Calculated properties

Task: estimate the DD-PBE0 on HSE06 geometries result for the F<sub>C</sub>–Mg<sub>Si</sub> center in 4H-SiC (space group P6<sub>3</sub>mc, hexagonal) (4H polytype, charge 0, spin 1/2, on the hexagonal site of C and the quasi-cubic site of Si, about C1 symmetry, nucleus: Si with 4 C at 1.86 to 1.89 Å, 2.93 Å from the atom with the most spin) (remark: this charge is never the stable one; the isotropic part lacks core polarization).
Answer: ²⁹Si Fermi contact term -21.7 MHz and axial spin-dipolar term b of the ²⁹Si A-tensor (A∥ = a<sub>iso</sub> + 2b) -1.83 MHz